According to LAK, a sheet of W3S4Se2 (Cm) (2 layers) (remark: doubtful) has an electron affinity (EA) of 3.40 eV.